formula; space group; system; theory; remark; result
Cu2GaScO4; P-3m1; on the lattice of Cu2GaAlO4; DFT-PBEsol; without LO-TO splitting; highest Γ-point phonon frequency 836 cm-1
CaZn3Mn4O12; Im-3; -; PBE+U; -; largest local spin magnetic moment μ_spin 3.190 μB